Calculated properties

[DFT-PBE] Ba2Ru2N3F3 in Fmm2, +1.6% uniaxial strain along [100] (remark: doubtful): lattice parameter b = 13.72 Å
[rev-vdW-DF2] Ge4 S2 Se1 Te1 in Pm, biaxially strained by -1% in the (001) plane: lattice parameter b = 3.810 Å, length of lattice vector c = 11.05 Å, calculated density = 4.991 g cm⁻³, mean nearest-neighbour (NN) spacing = 2.491 Å, smallest first-neighbour distance of tellurium = 2.717 Å, relative change in the (001) interplanar spacing = 0.514 %
[PBE+D3(BJ)] Al1 B3 P4 in Imm2 (remark: doubtful): lattice parameter b = 13.48 Å
[DFT-PBE] Bi1 Cl4 Cu1 in Cmmm (remark: doubtful): lattice parameter b = 9.750 Å, length of lattice vector c = 3.861 Å